Zr(NMe2)4 adsorbed on Si(100)-(2×1), with one OH and one H on each dimer, and every OH on the same side of the row, coverage 0.85 per nm², intact by r2SCAN+rVV10 (remark: at best metastable, as a reacted form is lower in r2SCAN+rVV10) -> deformation energy of the surface 0.24 eV, deformation energy of the adsorbate 0.47 eV, interaction energy of the deformed adsorbate and surface -1.95 eV, nonlocal dispersion term of the adsorption energy -0.64 eV
a-SiO₂ (4.1 OH/nm²), C atom (in a molecule with no bond to the surface; bonded to 2 O and C) of intact adsorbed CF3COOH, θ = 0.69 nm⁻² by HSE06 ΔSCF on r2SCAN+rVV10 geometries (remark: its lab check passed, but had no case like this; one small patch, and a learned potential made the glass; the surface is metastable, as it has a lower form) -> core-level C 1s binding energy (from the vacuum level of the adsorbate-free surface, calibrated to one measured line) 295.99 eV
gas-phase dissociative electron attachment e⁻ + ZnEt(NCO) → ZnEt + NCO⁻ by B2GP-PLYP-D3(BJ)//ωB97X-D3(BJ) (remark: not checked against measurements) -> thermochemical threshold energy at 0 K 1.06 eV
the gas-phase dissociative ionization e⁻ + CHF2CF2CHF2 → CHF2CF2⁺ + CHF2 + 2 e⁻, parent molecule: 1,1,2,2,3,3-hexafluoropropane by PBE0-D3(BJ)//ωB97X-D3(BJ) -> thermochemical threshold energy at 0 K 12.65 eV
O₂Ge-back-bonded Ge dangling bond near the GeO₂/Ge(001) interface of model 2, 1.2 Å into the a-GeO₂ from interface 1 by HSE06 (remark: one site in one model; this method missed its lab check; includes rebonding) -> mass-weighted displacement ΔQ between the charge states (+1/-1) 20.0 amu^½ Å
a-TiO₂ (4.1 OH/nm²), MoO2Cl2 adsorbed on a full inhibitor layer of (dimethylamino)trimethylsilane (bound by SiMe3(NMe2) + H* → SiC3H9* + C2H7N; 3.4 per nm²), less one molecule per cell,, 1.46 nm² surface unit cell, gas-phase pressure of 10 Pa by transition-state theory on optB88-vdW//r2SCAN+rVV10 (remark: not checked against measurements; one patch of a glass that a learned potential made; with estimated vibrations) -> log10 of the equilibrium fractional coverage by the intact molecule, ignoring reactions (400 °C) -8.3
the reaction Zn(Me-amd)* → Zn* + Me-amd* on Ir(111), Me-amd: N,N'-dimethylacetamidinate by rev-vdW-DF2 (remark: this method puts whole depositions too far uphill) -> reaction energy (each species adsorbed separately) -0.34 eV
Cu (space group Fm-3m), Mo on Cu's site at the 1/2⟨110⟩ 60° dislocation, Burgers vector 1/2⟨110⟩, line along ⟨110⟩, glide plane (111), one defect per 7.6 Å of line by PBEsol (remark: the same calculation in r2SCAN missed its lab check) -> binding energy to the dislocation (positive if they attract) 0.18 eV
missing O atom near the interface of amorphous HfO₂ with amorphous In₃GaZn₂O₈, layer: amorphous In₃GaZn₂O₈, distance from interface 1: 2.5 Å, bonded atoms: 3 In + 1 Zn, Fermi level: VBM of a-In₃GaZn₂O₈, reference: O₂ molecules by r2SCAN (remark: one site in one model; a lower structure may be missing; not checked against measurements) -> formation energy (charge +2) 0.85 eV
gas-phase dissociative electron attachment e⁻ + MoMeF4 → MoMeF3⁻ + F by CCSD(T)//ωB97X-D3(BJ) (remark: not checked against measurements) -> thermochemical threshold energy at 0 K 2.73 eV
N on O's site in amorphous In-Ga-Zn oxide (In:Ga:Zn = 2:1:1), at an O site originally bonded to Zn at 1.99 Å, Zn at 2.02 Å, In at 2.15 Å, In at 2.17 Å by r2SCAN (remark: a learned potential made the glass; not checked against measurements, and a related check on crystals missed; one site in one model) -> transition level above valence band (+1/-1) 0.28 eV
gaseous TiCl(OH), name: chloro(hydroxo)titanium by binary-encounter-Bethe (BEB) theory on Hartree-Fock orbitals with an ωB97M-V threshold (remark: not checked against measurements; Hartree-Fock's electronic state may differ from DFT's) -> total electron-impact ionization cross section at 50 eV 8.12 Å², total electron-impact ionization cross section at 70 eV 8.61 Å², total electron-impact ionization cross section at 100 eV 8.46 Å², total electron-impact ionization cross section at 200 eV 6.87 Å², total electron-impact ionization cross section at 500 eV 4.13 Å², total electron-impact ionization cross section at 1000 eV 2.53 Å²